Calculated properties

Task: estimate the PET-MAD-S 1.6 (machine-learned potential) result for a neutral Bi-on-Rh antisite defect (BiRh) in monoclinic Au2Bi4Rh in C2/m, #12 (pure-element reservoirs, 28-atom supercell).
Answer: energy of formation 1.73 eV

Q: What does HSE06 hybrid DFT give for a neutral P-on-Fe antisite defect (PFe) in tetragonal CaFeIrP2 in I-4m2, #119 (pure-element reservoirs, 25-atom supercell) (remark: doubtful: it includes the strain energy of another functional's geometry)?
A: The energy of formation is 2.01 eV.

Task: estimate the r2SCAN+SOC result for a neutral La vacancy (VLa) in monoclinic LaRhSb2 in C2/m, #12 (pure-element reservoirs, 32-atom supercell) (remark: doubtful: it includes the strain energy of another functional's geometry).
Answer: energy of formation 3.82 eV

Task: estimate the DFT (PBEsol) result for a neutral Ti-on-Hf antisite defect (TiHf) (site 1 of 3) in hexagonal Hf5N6Ti in P-6m2, #187 (pure-element reservoirs, 48-atom supercell).
Answer: energy of formation 0.25 eV